Calculated properties

| Crystal | System | Functional | Remark | Arrhenius E<sub>des</sub> for intact molecular desorption at 400 °C [eV] | log10[k<sub>des</sub>,mol (s⁻¹)] at 250 °C | log10[k<sub>des</sub>,mol (s⁻¹)] at 400 °C | log10[k<sub>des</sub>,mol (s⁻¹)] at 550 °C |
|---|---|---|---|---|---|---|---|
| amorphous SiO2 with 4.1 OH per nm² | MoO2Br2 adsorbed on a full inhibitor layer of bis(dimethylamino)dimethylsilane (bound by SiMe2(NMe2)2 + H* → SiC4H12N* + C2H7N; 2.1 per nm²), less one molecule per cell,, 1.45 nm² cell | transition-state theory on HSE06-D3(BJ)//r2SCAN+rVV10 | not checked against measurements; one patch of a glass that a learned potential made; the reference layer relaxed to a lower form; the slab has a lower form; with estimated vibrations | 0.78 | 10.3 | 12.0 | 13.0 |